Simulation summary

[PBEsol+DMFT at 600 K with a fixed double counting, paramagnetic] Zr₅NbC₅ in C2/m: paramagnet's gap by DMFT = 0.0 eV, mass enhancement by DMFT = 1.00, electronic heat capacity coefficient γ by DMFT, per formula unit = 7.8 mJ/(mol K²), largest instantaneous local moment along one axis by DMFT = 1.65 μB, paramagnet's largest lasting local moment along one axis by DMFT = 0.00 μB
[r2SCAN+DMFT at 600 K with a fixed double counting, paramagnetic] TiMn in Pm3̄m, double counting: fixed, bands: r2scan, kelvin: 600: paramagnet's gap by DMFT = 0.0 eV, mass enhancement by DMFT = 1.42, electronic heat capacity coefficient γ by DMFT, per formula unit = 8.7 mJ/(mol K²), paramagnet's largest lasting local moment along one axis by DMFT = 0.49 μB, largest instantaneous local moment along one axis by DMFT = 1.94 μB
[PBEsol+DMFT at 600 K with a fixed double counting, paramagnetic] Co₂ZnB in P6̄m2, double counting: fixed, bands: pbesol, kelvin: 600: paramagnet's gap by DMFT = 0.0 eV, mass enhancement by DMFT = 1.60, electronic heat capacity coefficient γ by DMFT, per formula unit = 12.6 mJ/(mol K²), lasting local moment by DMFT = 0.30 μB, largest instantaneous local moment along one axis by DMFT = 1.42 μB
[PBEsol+DMFT at 600 K with a fixed double counting, paramagnetic] CoAl2Si2 in C2/m: paramagnet's gap by DMFT = 0.0 eV, mass enhancement by DMFT = 1.09, electronic heat capacity coefficient γ by DMFT, per formula unit = 3.7 mJ/(mol K²), largest instantaneous local moment along one axis by DMFT = 1.30 μB, paramagnet's largest lasting local moment along one axis by DMFT = 0.06 μB
[r2SCAN+DMFT at 600 K with a fixed double counting, paramagnetic] LaThCo₄B₄ in F222: paramagnet's gap by DMFT = 0.0 eV, mass enhancement by DMFT = 1.13, electronic heat capacity coefficient γ by DMFT, per formula unit = 11.2 mJ/(mol K²), largest instantaneous local moment along one axis by DMFT = 1.39 μB, paramagnet's largest lasting local moment along one axis by DMFT = 0.07 μB
[PBEsol+DMFT at 600 K with a fixed double counting, paramagnetic] TiMnRuAl in F4̄3m, double counting: fixed, bands: pbesol, kelvin: 600: paramagnet's gap by DMFT = 0.0 eV, lasting local moment by DMFT = 2.17 μB, instantaneous local moment by DMFT = 2.72 μB
[r2SCAN+DMFT at 600 K with a fixed double counting, paramagnetic] Sc₂TiMnRh₂ in P3̄m1, double counting: fixed, bands: r2scan, kelvin: 600: paramagnet's gap by DMFT = 0.0 eV, paramagnet's largest lasting local moment along one axis by DMFT = 0.98 μB, largest instantaneous local moment along one axis by DMFT = 2.01 μB
[PBEsol+DMFT at 600 K with a fixed double counting, paramagnetic] CoNi₂Sn₂ in Pnma, double counting: fixed, bands: pbesol, kelvin: 600: paramagnet's gap by DMFT = 0.0 eV, mass enhancement by DMFT = 1.48, electronic heat capacity coefficient γ by DMFT, per formula unit = 15.0 mJ/(mol K²), paramagnet's largest lasting local moment along one axis by DMFT = 0.27 μB, largest instantaneous local moment along one axis by DMFT = 1.40 μB
[r2SCAN+DMFT at 600 K with a fixed double counting, paramagnetic] ZrCo₃Rh₄ in P4/mmm, double counting: fixed, bands: r2scan, kelvin: 600: paramagnet's gap by DMFT = 0.0 eV, paramagnet's largest lasting local moment along one axis by DMFT = 1.27 μB, largest instantaneous local moment along one axis by DMFT = 1.80 μB
[r2SCAN+DMFT at 600 K with a fixed double counting, paramagnetic] CaFeGe in P4/nmm, double counting: fixed, bands: r2scan, kelvin: 600: paramagnet's gap by DMFT = 0.0 eV, paramagnet's largest lasting local moment along one axis by DMFT = 1.41 μB, largest instantaneous local moment along one axis by DMFT = 2.20 μB
[r2SCAN+DMFT at 600 K with a fixed double counting, paramagnetic] Li₂LaFe₄As₄ in I4/mmm, double counting: fixed, bands: r2scan, kelvin: 600: paramagnet's gap by DMFT = 0.0 eV, paramagnet's largest lasting local moment along one axis by DMFT = 1.30 μB, largest instantaneous local moment along one axis by DMFT = 2.16 μB
[r2SCAN+DMFT at 600 K with a fixed double counting, paramagnetic] FeNi6B3 in P63mc, double counting: fixed, bands: r2scan, kelvin: 600: paramagnet's gap by DMFT = 0.0 eV, paramagnet's largest lasting local moment along one axis by DMFT = 1.13 μB, largest instantaneous local moment along one axis by DMFT = 1.98 μB
[r2SCAN+DMFT at 600 K with a fixed double counting, paramagnetic] CoNi₃Al₄ in Im3̄m, double counting: fixed, bands: r2scan, kelvin: 600: paramagnet's gap by DMFT = 0.0 eV, mass enhancement by DMFT = 1.41, electronic heat capacity coefficient γ by DMFT, per formula unit = 14.5 mJ/(mol K²), paramagnet's largest lasting local moment along one axis by DMFT = 0.35 μB, largest instantaneous local moment along one axis by DMFT = 1.31 μB
[PBEsol+DMFT at 600 K with a fixed double counting, paramagnetic] Fe5Pd in P-3m1, double counting: fixed, bands: pbesol, kelvin: 600: paramagnet's gap by DMFT = 0.0 eV, paramagnet's largest lasting local moment along one axis by DMFT = 2.39 μB, largest instantaneous local moment along one axis by DMFT = 2.68 μB
[r2SCAN+DMFT at 600 K with a fixed double counting, paramagnetic] Ba₂Ti₃Sb₄ in Ibam, double counting: fixed, bands: r2scan, kelvin: 600: paramagnet's gap by DMFT = 0.0 eV, paramagnet's largest lasting local moment along one axis by DMFT = 0.70 μB, largest instantaneous local moment along one axis by DMFT = 1.65 μB
[PBEsol+DMFT at 600 K with a fixed double counting, paramagnetic] Tm₅ZrMnCo₉Si₂ in R3m (remark: 4f levels left out; 4f moments left out): paramagnet's gap by DMFT = 0.0 eV, instantaneous local moment by DMFT = 2.89 μB, lasting local moment by DMFT = 2.27 μB